Relaxed structures from a DFT study of Ta on Hf's site near the interface of amorphous HfO2 on amorphous SiO2

They can include metastable forms and reference structures, such as a clean host or a free molecule. Learned potentials proposed many of the starting structures, and made any amorphous part.

A periodic cell (Hf39O150Si35Ta, charge -3, net moment 2 μB), relaxed in HSE06:
225
Lattice="11 0 0 0 11 0 0 0 24.3671" pbc="T T T"
O 7.15 3.945 0.04
Ta 3.752 10.855 0.046
Si 8.034 2.534 0.167
O 1.234 3.423 0.546
O 0.634 9.003 0.472
O 7.085 1.426 0.908
O 9.379 2.942 0.975
O 8.865 5.986 1.115
Hf 10.659 4.835 1.153
Hf 4.296 7.572 1.205
O 6.284 6.846 1.433
O 5.006 9.579 1.411
O 2.071 0.152 1.55
O 8.732 8.734 1.466
Hf 0.063 10.629 1.537
Hf 7.332 10.328 1.598
O 4.306 1.095 1.661
O 9.146 0.28 1.951
Hf 2.429 2.202 1.956
Hf 7.393 5.34 2.401
O 0.626 6.032 2.411
O 4.17 3.395 2.478
O 2.899 8.805 2.548
O 3.342 6.491 2.585
O 0.306 1.525 2.801
Hf 5.755 2.132 2.837
O 7.399 3.282 2.805
O 6.021 0.125 3.039
Hf 9.351 2.161 3.037
O 9.812 4.303 3.013
O 0.054 9.088 3.005
Hf 3.76 10.529 2.959
O 1.738 3.632 3.41
Hf 9.233 8.24 3.414
O 7.526 9.329 3.444
Hf 1.565 7.643 3.485
Hf 3.722 4.93 3.739
O 5.761 5.274 3.663
O 2.802 1.202 3.827
O 8 6.561 3.892
O 8.386 0.876 4.343
Hf 0.218 4.912 4.412
O 10.632 7.003 4.533
O 5.565 1.764 4.815
O 2.037 5.948 4.778
O 4.414 9.996 4.819
Hf 1.287 2.048 4.899
O 10.208 2.809 4.939
Hf 6.426 10.197 4.869
O 2.064 8.672 5.216
O 9.333 9.005 5.346
Hf 6.504 6.211 5.379
O 6.053 8.238 5.406
O 0.292 0.297 5.521
O 3.883 3.858 5.457
O 4.418 6.312 5.588
O 1.309 3.844 5.899
O 7.391 4.447 5.903
Hf 9.254 0.117 5.959
O 10.116 5.279 6.205
Hf 4.049 8.352 6.151
Hf 4.508 2.191 6.411
Hf 9.859 7.296 6.433
Hf 8.991 3.571 6.533
O 2.503 1.593 6.574
O 7.347 10.555 6.63
Hf 2.74 5.141 6.675
Hf 1.085 9.864 6.737
O 7.946 6.824 6.978
O 8.555 1.676 7.05
O 0.523 7.955 7.337
O 2.946 9.786 7.323
O 5 0.458 7.441
O 3.181 7.002 7.586
O 10.019 10.115 7.611
O 6.025 2.745 7.719
O 5.105 8.671 7.897
O 3.462 3.613 8.009
O 0.057 2.921 8.105
O 1.273 5.457 8.127
Hf 6.912 0.857 8.16
O 5.63 5.653 8.331
O 1.082 0.207 8.448
Hf 1.829 2.078 8.456
O 8.813 4.135 8.492
Hf 7.694 5.915 8.807
Hf 4.081 10.348 8.928
Hf 1.744 7.318 9.01
Hf 10.809 4.553 9.221
O 9.674 6.437 9.204
Hf 5.167 3.833 9.256
Hf 4.849 7.337 9.336
O 3.422 1.27 9.519
O 6.175 10.373 9.524
Hf 10.36 10.564 9.541
O 8.482 1.014 9.57
O 3.201 8.619 9.678
O 6.922 7.465 9.812
O 0.464 8.803 9.818
O 3.395 6.065 10.062
O 5.995 2.087 10.176
O 6.939 4.48 10.172
O 1.421 3.483 10.309
Hf 8.035 2.774 10.524
O 9.06 9.193 10.542
O 0.851 6.12 10.591
O 0.024 0.872 10.852
O 9.86 3.615 10.898
Hf 10.287 7.531 10.911
Hf 7.09 9.279 10.908
O 4.034 3.682 11.006
O 5.155 8.316 11.305
O 3.996 10.612 11.311
Hf 4.275 1.672 11.421
Hf 2.506 4.996 11.468
Hf 0.297 2.512 11.808
O 8.941 6.536 12.053
Si 4.219 9.296 12.203
O 7.288 10.754 12.18
O 2.42 1.875 12.355
O 7.971 2.26 12.406
O 0.273 7.92 12.576
Si 7.048 1.088 13.04
O 5.501 1.552 12.965
O 0.965 4.266 12.976
O 3.433 5.822 13.049
O 7.251 8.16 13.045
O 2.931 8.674 12.968
Si 8.376 7.034 13.444
O 5.183 9.698 13.478
O 0.305 1.791 13.7
Si 1.846 1.39 13.813
O 2.003 10.825 14
Si 0.035 7.608 14.115
Si 6.142 8.626 14.18
O 9.602 4.114 14.316
O 7.699 5.874 14.337
Si 2.325 9.31 14.338
Si 0.197 4.54 14.397
Si 4.299 5.988 14.373
O 5.325 7.263 14.43
O 9.445 7.811 14.395
O 7.516 0.813 14.578
O 5.083 4.579 14.624
O 0.379 6.123 14.608
O 2.751 2.145 14.903
O 1.005 8.605 14.929
Si 8.404 4.724 15.231
O 7.021 9.325 15.358
O 3.411 9.279 15.535
O 3.441 6.22 15.746
O 7.214 3.774 15.823
O 0.714 3.89 15.784
Si 7.675 10.784 15.785
Si 5.593 3.877 15.991
O 4.913 2.429 16.285
O 9.214 10.818 16.349
Si 3.362 1.978 16.379
O 9.193 5.367 16.485
O 0.28 1.465 16.785
O 3.063 0.49 16.895
Si 3.36 9.921 17.009
O 6.836 0.261 17.077
Si 0.876 2.962 17.081
O 5.05 4.79 17.236
Si 4.17 6.162 17.192
O 2.473 2.908 17.368
O 5.252 7.339 17.425
Si 10.036 0.67 17.468
O 4.761 9.852 17.723
O 2.354 9.043 17.904
Si 8.909 5.718 18.025
O 7.543 6.501 18.108
O 9.144 1.839 18.182
Si 6.171 10.35 18.216
O 3.05 6.434 18.32
O 0.14 3.487 18.433
O 7.008 8.995 18.505
O 10.1 6.612 18.602
Si 6.402 7.496 18.554
O 10.571 10.729 18.675
O 8.699 4.35 18.839
Si 2.594 7.857 18.991
Si 9.681 3.103 19.053
O 5.983 0.189 19.557
O 1.213 7.599 19.697
Si 10.673 7.312 19.934
O 5.888 7.092 20.023
O 3.66 8.378 20.082
O 9.948 8.723 20.229
Si 10.008 10.326 20.155
O 8.509 10.874 20.259
Si 7.085 0.488 20.689
O 7.2 2.09 20.745
O 9.678 2.832 20.654
Si 4.726 7.61 21.047
O 10.518 6.331 21.194
O 10.908 10.974 21.328
Si 8.335 2.866 21.582
O 3.936 6.343 21.659
O 7.786 4.342 21.867
O 5.369 8.618 22.099
O 6.655 10.898 22.08
O 1.117 2.046 22.464
O 1.124 7.788 22.624
Si 0.608 0.506 22.697
O 5.221 4.341 22.707
Si 10.771 6.849 22.726
O 2.643 4.242 22.767
Si 3.9 5.282 22.892
O 1.9 10.445 22.933
O 8.504 2.139 23.018
Si 6.737 4.779 23.028
Si 5.717 9.963 23.036
O 9.491 7.715 23.149
O 6.877 6.34 23.18
Si 1.991 2.957 23.503
Si 1.66 8.917 23.644
O 10.976 5.61 23.715
O 10.769 0.424 24.04
O 3.191 8.731 24.143
O 6.965 9.365 24.075
O 3.036 1.919 24.168
O 3.916 6.091 24.267
Hf 7.967 7.533 24.352

A periodic cell (Hf39O150Si35Ta, charge -3), relaxed in HSE06:
225
Lattice="11 0 0 0 11 0 0 0 24.3671" pbc="T T T"
O 7.17 3.932 0.028
Si 8.052 2.516 0.145
Ta 3.75 10.864 0.111
O 0.608 9.01 0.47
O 1.239 3.418 0.553
O 7.1 1.385 0.834
O 9.386 2.933 0.97
O 8.878 5.978 1.105
Hf 10.661 4.827 1.156
Hf 4.335 7.566 1.24
O 6.296 6.792 1.437
O 2.049 0.161 1.509
O 8.711 8.728 1.477
O 5.133 9.5 1.504
Hf 0.035 10.637 1.541
O 4.354 1.098 1.604
Hf 7.304 10.319 1.594
O 9.139 0.28 1.979
Hf 2.411 2.207 1.966
Hf 7.427 5.314 2.414
O 0.64 6.014 2.412
O 4.149 3.387 2.477
O 2.861 8.783 2.507
O 3.389 6.49 2.609
O 0.314 1.522 2.795
O 7.402 3.244 2.789
Hf 5.742 2.147 2.878
Hf 3.731 10.514 2.869
O 6.051 0.169 3.044
Hf 9.351 2.158 3.041
O 9.775 4.325 3.012
O 0.044 9.083 3.005
O 1.724 3.627 3.41
Hf 9.223 8.244 3.426
Hf 1.554 7.637 3.485
O 7.535 9.351 3.471
O 5.782 5.222 3.673
O 2.813 1.205 3.806
Hf 3.732 4.923 3.753
O 7.996 6.563 3.896
O 8.409 0.911 4.363
Hf 0.215 4.899 4.415
O 10.624 6.989 4.53
O 5.565 1.767 4.843
O 2.035 5.938 4.779
O 4.399 9.953 4.771
Hf 1.297 2.04 4.902
O 10.229 2.83 4.927
Hf 6.389 10.196 4.865
O 2.049 8.66 5.212
Hf 6.51 6.199 5.382
O 6.056 8.223 5.41
O 9.352 8.995 5.36
O 0.289 0.298 5.522
O 3.88 3.845 5.463
O 4.419 6.297 5.576
O 1.316 3.833 5.904
O 7.41 4.435 5.906
Hf 9.245 0.093 5.957
Hf 4.048 8.345 6.133
O 10.128 5.268 6.218
Hf 4.503 2.19 6.436
Hf 9.866 7.28 6.438
Hf 9.006 3.553 6.539
O 2.503 1.583 6.58
O 7.337 10.546 6.619
Hf 2.739 5.134 6.677
Hf 1.083 9.859 6.733
O 7.95 6.815 6.977
O 8.563 1.661 7.056
O 0.526 7.95 7.343
O 2.947 9.78 7.309
O 5.004 0.445 7.43
O 3.183 6.995 7.581
O 10.023 10.114 7.619
O 6.028 2.737 7.734
O 5.102 8.668 7.887
O 3.465 3.607 8.012
O 0.052 2.915 8.102
O 1.276 5.45 8.129
Hf 6.916 0.846 8.156
O 5.633 5.647 8.323
O 1.089 0.197 8.451
Hf 1.824 2.07 8.461
O 8.811 4.125 8.498
Hf 7.695 5.908 8.805
Hf 4.077 10.341 8.918
Hf 1.746 7.313 9.007
Hf 10.808 4.548 9.221
O 9.677 6.431 9.2
Hf 5.167 3.833 9.265
Hf 4.852 7.334 9.325
O 3.429 1.268 9.511
O 6.173 10.368 9.52
Hf 10.364 10.556 9.544
O 8.478 1.007 9.574
O 3.202 8.614 9.672
O 6.923 7.463 9.804
O 0.467 8.798 9.821
O 3.402 6.058 10.06
O 5.994 2.088 10.187
O 6.936 4.482 10.175
O 1.42 3.479 10.307
Hf 8.034 2.772 10.518
O 9.061 9.187 10.543
O 0.854 6.116 10.589
O 0.029 0.874 10.846
O 9.86 3.614 10.899
Hf 10.288 7.525 10.909
Hf 7.09 9.276 10.904
O 4.031 3.678 11.011
O 5.155 8.312 11.299
O 3.993 10.608 11.304
Hf 4.277 1.665 11.419
Hf 2.508 4.995 11.468
Hf 0.296 2.511 11.807
O 8.939 6.534 12.052
Si 4.218 9.292 12.195
O 7.287 10.752 12.176
O 2.419 1.873 12.351
O 7.973 2.259 12.401
O 0.274 7.914 12.575
Si 7.048 1.087 13.034
O 5.501 1.548 12.966
O 0.961 4.266 12.974
O 7.25 8.162 13.043
O 2.929 8.672 12.961
O 3.432 5.821 13.051
Si 8.375 7.035 13.441
O 5.18 9.697 13.471
O 0.305 1.79 13.7
Si 1.848 1.391 13.81
O 2.006 10.825 13.997
Si 0.035 7.607 14.114
Si 6.14 8.628 14.176
O 9.599 4.119 14.322
O 7.695 5.878 14.336
Si 2.325 9.309 14.331
Si 0.195 4.541 14.395
Si 4.299 5.991 14.375
O 5.324 7.265 14.431
O 9.446 7.812 14.393
O 7.519 0.815 14.573
O 5.084 4.584 14.629
O 0.381 6.123 14.611
O 2.754 2.15 14.897
O 1.005 8.607 14.925
Si 8.404 4.735 15.236
O 7.016 9.33 15.355
O 3.414 9.277 15.526
O 3.44 6.225 15.748
O 7.216 3.786 15.835
O 0.714 3.884 15.778
Si 7.674 10.787 15.781
Si 5.593 3.884 15.997
O 4.915 2.434 16.287
O 9.212 10.815 16.346
Si 3.364 1.982 16.373
O 9.193 5.391 16.484
O 0.281 1.458 16.791
O 3.064 0.493 16.884
Si 3.362 9.924 16.997
O 6.835 0.272 17.072
Si 0.876 2.959 17.076
O 5.045 4.795 17.241
Si 4.164 6.166 17.196
O 2.472 2.907 17.365
O 5.244 7.343 17.439
Si 10.031 0.667 17.467
O 4.762 9.856 17.712
O 2.353 9.05 17.892
Si 8.904 5.729 18.026
O 7.539 6.512 18.114
O 9.139 1.841 18.173
Si 6.168 10.361 18.208
O 3.038 6.439 18.319
O 0.135 3.494 18.421
O 7.009 9.009 18.496
O 10.092 6.615 18.624
Si 6.402 7.512 18.559
O 10.548 10.725 18.68
O 8.689 4.351 18.822
Si 9.676 3.109 19.037
Si 2.589 7.868 18.983
O 5.967 0.197 19.55
O 1.207 7.63 19.693
Si 10.674 7.324 19.947
O 5.901 7.127 20.038
O 3.657 8.386 20.072
Si 9.984 10.331 20.163
O 9.939 8.727 20.252
O 8.479 10.862 20.266
O 9.677 2.847 20.637
Si 7.065 0.502 20.686
O 7.197 2.101 20.73
Si 4.715 7.62 21.044
O 10.557 6.343 21.211
O 10.871 0.004 21.329
Si 8.335 2.879 21.563
O 3.936 6.336 21.634
O 7.768 4.348 21.85
O 5.317 8.629 22.124
O 6.614 10.936 22.084
O 1.1 2.059 22.478
Si 0.571 0.524 22.703
O 5.215 4.363 22.747
Si 10.812 6.851 22.746
O 1.183 7.777 22.661
O 2.651 4.244 22.789
Si 3.892 5.306 22.893
O 1.853 10.462 22.926
O 8.533 2.151 22.991
Si 6.744 4.784 23.034
Si 5.727 9.961 23.043
O 6.892 6.347 23.175
O 9.531 7.715 23.166
Si 1.993 2.953 23.511
O 0.005 5.604 23.725
Si 1.647 8.959 23.655
O 10.73 0.435 24.046
O 6.988 9.352 24.04
O 3.038 1.905 24.171
O 3.884 6.175 24.234
O 3.193 8.885 24.214
Hf 7.991 7.525 24.35

A periodic cell (Hf39O150Si35Ta, charge -4, net moment 1 μB), relaxed in HSE06:
225
Lattice="11 0 0 0 11 0 0 0 24.3671" pbc="T T T"
O 5.271 1.223 0.016
Si 8.297 2.477 0.034
Hf 7.885 7.444 0.023
Ta 3.82 0.004 0.101
O 0.603 8.992 0.508
O 1.18 3.497 0.563
O 7.533 1.267 0.761
O 9.519 2.978 0.947
O 8.787 5.872 1.051
Hf 10.626 4.864 1.163
Hf 4.317 7.584 1.24
O 6.277 6.833 1.438
O 5.084 9.61 1.443
O 2.115 0.096 1.532
O 8.656 8.655 1.512
Hf 7.331 10.28 1.587
Hf 0.073 10.609 1.601
Hf 5.639 2.063 1.737
Hf 2.311 2.186 1.978
O 9.203 0.161 2.129
O 4.11 3.376 2.225
Hf 7.501 5.227 2.529
O 0.586 6.012 2.465
O 7.303 3.174 2.61
O 3.337 6.442 2.567
O 2.964 8.788 2.596
O 0.295 1.526 2.784
O 5.959 0.433 2.855
Hf 3.776 10.599 2.909
Hf 9.245 2.129 3.046
O 9.617 4.385 3.048
O 0.057 9.059 3.036
O 1.706 3.637 3.414
Hf 1.591 7.64 3.509
Hf 9.181 8.319 3.48
O 7.471 9.484 3.474
Hf 3.768 4.836 3.641
O 5.773 5.284 3.643
O 2.799 1.23 3.811
O 8.005 6.635 3.922
O 8.373 0.9 4.415
Hf 0.194 4.92 4.413
O 10.62 7.014 4.565
O 2.041 5.929 4.762
O 4.424 10.027 4.771
Hf 6.38 10.527 4.849
Hf 1.283 2.055 4.916
O 10.197 2.839 4.892
O 5.75 1.429 5.203
O 2.068 8.679 5.23
O 3.919 3.834 5.404
Hf 6.479 6.301 5.375
O 6.05 8.285 5.435
O 9.342 9.021 5.403
O 0.283 0.314 5.546
O 4.417 6.332 5.595
O 7.386 4.472 5.828
O 1.317 3.842 5.9
Hf 9.245 0.097 6.017
Hf 4.103 8.401 6.14
O 10.117 5.263 6.222
Hf 4.552 2.195 6.435
Hf 8.941 3.576 6.497
Hf 9.864 7.282 6.453
O 2.515 1.587 6.568
Hf 2.775 5.158 6.626
Hf 1.106 9.871 6.741
O 7.341 10.534 6.663
O 7.942 6.819 6.986
O 8.564 1.684 7.077
O 0.532 7.966 7.346
O 2.956 9.794 7.347
O 4.954 0.506 7.597
O 3.212 7.008 7.589
O 10.038 10.118 7.647
O 6.051 2.783 7.778
O 5.108 8.703 7.935
O 3.469 3.639 8.018
O 0.075 2.9 8.122
O 1.288 5.459 8.098
Hf 6.901 0.853 8.159
O 5.646 5.666 8.335
Hf 1.86 2.087 8.44
O 1.102 0.211 8.476
O 8.815 4.149 8.463
Hf 7.698 5.917 8.812
Hf 1.757 7.314 8.982
Hf 4.06 10.354 8.991
Hf 10.819 4.55 9.184
O 9.688 6.451 9.181
Hf 5.157 3.862 9.277
Hf 4.857 7.344 9.333
O 8.463 1.017 9.588
O 3.381 1.286 9.591
O 6.176 10.382 9.57
Hf 10.387 10.562 9.564
O 3.194 8.595 9.714
O 6.933 7.471 9.825
O 0.479 8.806 9.829
O 3.426 6.034 10.049
O 5.978 2.109 10.23
O 6.948 4.492 10.184
O 1.424 3.496 10.311
Hf 8.024 2.771 10.529
O 0.863 6.124 10.569
O 9.074 9.192 10.555
O 0.008 0.86 10.904
O 9.857 3.62 10.878
Hf 10.301 7.527 10.893
Hf 7.101 9.28 10.912
O 4.033 3.689 11.048
O 5.161 8.315 11.323
O 3.995 10.614 11.341
Hf 4.284 1.686 11.447
Hf 2.509 5.003 11.453
Hf 0.295 2.528 11.792
O 8.952 6.528 12.043
Si 4.223 9.292 12.216
O 7.302 10.736 12.219
O 2.413 1.878 12.368
O 7.975 2.255 12.418
O 0.282 7.905 12.575
O 5.51 1.538 13.006
O 0.961 4.288 12.951
O 3.437 5.833 13.045
O 7.248 8.146 13.044
O 2.925 8.681 12.978
Si 7.058 1.081 13.056
Si 8.38 7.026 13.427
O 5.179 9.687 13.502
O 0.298 1.838 13.71
Si 1.827 1.394 13.813
O 1.935 10.822 14.003
Si 0.032 7.598 14.109
Si 6.149 8.615 14.183
O 9.603 4.108 14.31
O 7.697 5.865 14.318
Si 2.299 9.316 14.335
Si 0.198 4.537 14.37
Si 4.301 5.984 14.366
O 9.442 7.804 14.386
O 5.332 7.254 14.45
O 7.541 0.81 14.599
O 5.083 4.573 14.621
O 0.372 6.115 14.613
O 2.764 2.108 14.909
O 0.994 8.591 14.936
Si 8.412 4.731 15.219
O 7.036 9.309 15.361
O 3.386 9.301 15.532
O 0.744 3.873 15.737
O 3.43 6.207 15.734
O 7.223 3.788 15.83
Si 7.701 10.761 15.787
Si 5.599 3.876 15.987
O 4.927 2.424 16.289
O 9.247 10.771 16.342
Si 3.376 1.969 16.383
O 9.213 5.399 16.455
O 0.309 1.444 16.768
O 3.071 0.495 16.936
Si 0.892 2.954 17.034
Si 3.358 9.921 17.012
O 6.877 0.232 17.093
O 5.047 4.786 17.23
Si 4.151 6.148 17.18
Si 10.055 0.656 17.445
O 2.483 2.915 17.355
O 5.217 7.337 17.425
O 4.775 9.845 17.69
O 2.36 9.035 17.909
Si 8.896 5.735 17.992
O 7.529 6.516 18.036
O 9.132 1.846 18.078
Si 6.173 10.338 18.219
O 0.12 3.519 18.344
O 3.02 6.406 18.299
Si 6.38 7.475 18.542
O 6.982 8.974 18.54
O 10.066 6.605 18.642
O 10.575 10.772 18.701
O 8.653 4.343 18.756
Si 9.662 3.114 18.937
Si 2.584 7.831 18.98
O 5.963 0.188 19.549
O 1.205 7.577 19.687
O 5.882 7.015 19.998
Si 10.665 7.314 19.962
O 3.67 8.327 20.061
O 9.966 8.741 20.227
Si 10 10.344 20.174
O 8.482 10.847 20.239
O 9.695 2.831 20.521
Si 7.061 0.441 20.703
O 7.206 2.036 20.784
Si 4.713 7.524 21.022
O 10.515 6.366 21.241
O 10.853 10.997 21.375
Si 8.395 2.854 21.492
O 3.913 6.259 21.611
O 7.768 4.299 21.771
O 5.353 8.503 22.096
O 6.608 10.806 22.063
O 1.035 2.076 22.506
O 1.109 7.852 22.647
O 5.19 4.29 22.726
Si 0.544 0.528 22.76
O 2.626 4.229 22.797
Si 10.755 6.91 22.776
O 8.801 2.165 22.889
Si 3.889 5.266 22.905
Si 6.737 4.668 22.976
Si 5.682 9.849 23.023
O 1.842 10.491 22.994
O 6.884 6.223 23.173
O 9.444 7.718 23.196
Si 1.907 2.99 23.544
Si 1.655 8.961 23.696
O -0.001 5.672 23.758
O 10.711 0.432 24.109
O 6.933 9.294 24.057
O 3.917 6.144 24.231
O 3.177 8.816 24.226
O 2.878 1.908 24.254
O 7.177 3.707 24.256

A periodic cell (Hf39O150Si35Ta, charge -4, net moment 1 μB), relaxed in HSE06:
225
Lattice="11 0 0 0 11 0 0 0 24.3671" pbc="T T T"
O 7.165 3.947 0.017
Ta 3.819 10.834 0.101
Si 8.05 2.538 0.155
O 1.241 3.429 0.543
O 0.614 9.015 0.468
O 7.111 1.435 0.898
O 9.393 2.952 0.962
O 8.883 5.98 1.119
Hf 10.669 4.828 1.154
Hf 4.3 7.575 1.214
O 6.296 6.786 1.411
O 2.047 0.204 1.52
O 8.704 8.721 1.472
O 5.153 9.464 1.538
Hf 0.056 10.646 1.531
Hf 7.28 10.321 1.57
O 4.345 1.135 1.661
Hf 2.458 2.219 1.942
O 9.15 0.279 1.966
Hf 7.403 5.343 2.398
O 0.647 6.029 2.408
O 4.181 3.422 2.483
O 2.827 8.793 2.489
O 3.378 6.507 2.621
O 0.304 1.535 2.832
O 7.409 3.291 2.8
Hf 3.717 10.523 2.846
Hf 5.763 2.147 2.85
O 6.065 0.172 3.039
Hf 9.351 2.158 3.026
O 9.823 4.307 3.01
O 0.041 9.09 3.006
O 1.746 3.647 3.412
Hf 9.219 8.253 3.406
Hf 1.549 7.644 3.475
O 7.537 9.354 3.467
Hf 3.727 4.934 3.75
O 5.773 5.264 3.683
O 2.813 1.22 3.821
O 7.996 6.57 3.898
O 8.405 0.917 4.36
Hf 0.222 4.901 4.414
O 10.618 6.988 4.524
O 5.578 1.76 4.837
O 2.031 5.949 4.794
O 4.401 9.953 4.776
Hf 6.386 10.207 4.848
Hf 1.291 2.04 4.872
O 10.214 2.836 4.941
O 2.043 8.668 5.22
Hf 6.504 6.216 5.377
O 6.06 8.231 5.418
O 9.361 9.007 5.356
O 0.288 0.302 5.528
O 3.9 3.867 5.477
O 4.412 6.319 5.59
Hf 9.244 0.101 5.945
O 1.323 3.829 5.908
O 7.4 4.455 5.933
Hf 4.048 8.36 6.125
O 10.129 5.272 6.225
Hf 4.504 2.187 6.408
Hf 9.865 7.289 6.42
Hf 9 3.561 6.531
O 2.507 1.581 6.571
O 7.334 10.552 6.613
Hf 2.737 5.145 6.672
Hf 1.078 9.859 6.726
O 7.957 6.831 6.985
O 8.557 1.668 7.056
O 0.515 7.952 7.35
O 2.938 9.783 7.317
O 4.997 0.451 7.438
O 3.183 7.001 7.597
O 10.016 10.123 7.62
O 6.021 2.735 7.731
O 5.098 8.676 7.893
O 3.455 3.611 8.021
Hf 6.915 0.845 8.142
O 0.052 2.914 8.119
O 1.272 5.454 8.14
O 5.624 5.647 8.328
Hf 1.832 2.077 8.434
O 1.086 0.203 8.46
O 8.812 4.124 8.503
Hf 7.691 5.904 8.795
Hf 4.071 10.346 8.916
Hf 1.742 7.318 9.009
Hf 10.805 4.55 9.226
O 9.664 6.423 9.231
Hf 5.16 3.828 9.255
Hf 4.844 7.335 9.319
O 3.418 1.271 9.519
O 6.171 10.371 9.52
Hf 10.364 10.559 9.54
O 8.47 1.009 9.572
O 3.198 8.62 9.683
O 6.918 7.459 9.805
O 0.461 8.8 9.829
O 3.396 6.065 10.069
O 5.986 2.088 10.194
O 6.931 4.478 10.172
O 1.415 3.485 10.321
Hf 8.03 2.771 10.514
O 9.055 9.187 10.544
O 0.85 6.123 10.601
O 0.005 0.864 10.872
O 9.853 3.613 10.908
Hf 10.282 7.527 10.914
Hf 7.084 9.275 10.893
O 4.027 3.681 11.013
O 5.154 8.312 11.305
O 3.992 10.611 11.313
Hf 4.273 1.67 11.416
Hf 2.502 4.996 11.465
Hf 0.291 2.51 11.807
O 8.948 6.53 12.074
Si 4.216 9.293 12.197
O 7.277 10.742 12.183
O 2.414 1.868 12.357
O 7.965 2.253 12.4
O 0.266 7.928 12.586
Si 7.04 1.083 13.033
O 5.493 1.546 12.971
O 0.959 4.266 12.981
O 2.925 8.674 12.965
O 3.427 5.819 13.057
O 7.248 8.156 13.051
Si 8.375 7.036 13.456
O 5.173 9.693 13.48
O 0.301 1.797 13.708
Si 1.84 1.389 13.813
O 1.987 10.822 14.008
Si 0.029 7.609 14.121
Si 6.137 8.625 14.18
O 9.596 4.111 14.327
Si 2.32 9.308 14.336
Si 0.191 4.538 14.397
O 7.695 5.877 14.351
Si 4.295 5.986 14.377
O 5.32 7.261 14.435
O 9.441 7.817 14.41
O 7.509 0.812 14.576
O 5.083 4.579 14.631
O 0.368 6.121 14.612
O 2.751 2.14 14.903
O 1.006 8.598 14.937
Si 8.403 4.728 15.241
O 7.013 9.326 15.359
O 3.411 9.28 15.53
O 7.213 3.777 15.835
O 0.715 3.89 15.784
O 3.438 6.216 15.752
Si 7.67 10.785 15.784
Si 5.59 3.877 15.998
O 4.912 2.427 16.287
O 9.211 10.818 16.341
Si 3.36 1.974 16.378
O 9.195 5.375 16.49
O 0.28 1.462 16.781
O 3.062 0.487 16.896
Si 3.361 9.917 17.005
O 6.838 0.261 17.081
Si 0.875 2.96 17.079
O 5.044 4.786 17.242
Si 4.166 6.16 17.198
O 2.472 2.905 17.366
O 5.249 7.335 17.427
Si 10.033 0.669 17.463
O 4.765 9.85 17.712
O 2.356 9.038 17.898
Si 8.908 5.724 18.031
O 7.54 6.504 18.108
O 9.142 1.845 18.166
Si 6.169 10.351 18.22
O 3.043 6.43 18.322
O 0.137 3.488 18.427
O 7.003 8.994 18.503
O 10.097 6.617 18.613
Si 6.397 7.496 18.562
O 10.565 10.729 18.669
O 8.696 4.35 18.832
Si 9.678 3.103 19.047
Si 2.596 7.858 18.994
O 5.967 0.189 19.557
O 1.212 7.608 19.694
Si 10.674 7.32 19.945
O 5.884 7.09 20.026
O 3.666 8.379 20.073
O 9.95 8.73 20.232
Si 9.994 10.335 20.154
O 8.486 10.864 20.222
O 9.679 2.832 20.642
Si 7.074 0.482 20.693
O 7.205 2.084 20.729
Si 4.728 7.622 21.059
O 10.531 6.335 21.199
O 10.873 0.009 21.319
Si 8.334 2.864 21.572
O 3.934 6.351 21.659
O 7.778 4.339 21.84
O 5.367 8.636 22.092
O 6.666 10.898 22.085
O 1.127 2.039 22.47
Si 0.6 0.503 22.698
O 5.221 4.348 22.697
Si 10.788 6.844 22.739
O 1.148 7.768 22.65
O 2.64 4.247 22.753
Si 3.897 5.285 22.892
O 1.857 10.419 22.899
O 8.519 2.144 23.003
Si 6.74 4.782 23.013
O 6.888 6.343 23.149
Si 5.709 9.983 23.067
O 9.507 7.708 23.153
Si 2.007 2.954 23.504
O 10.979 5.591 23.709
Si 1.661 8.929 23.656
O 10.748 0.435 24.035
O 7.002 9.339 24.038
O 3.065 1.949 24.177
O 3.191 8.744 24.174
O 3.912 6.086 24.268
Hf 7.969 7.525 24.346
